{"formula": "Sc₂Ca₅O₈", "sg": "C2/m, monoclinic", "xc": "DFT (r2SCAN)", "theoretical density [g/cm³]": 3.38, "energy relative to competing phases [meV atom⁻¹]": 39, "cohesion energy [eV per atom]": 6.15}
{"formula": "Rh₂Lu₂CaGeSi₂", "sg": "Cmcm, orthorhombic", "xc": "DFT (r2SCAN)", "theoretical density [g/cm³]": 8.01, "energy relative to competing phases [meV atom⁻¹]": 38, "cohesion energy [eV per atom]": 5.36, "DOS(EF) [per eV per atom]": 0.46}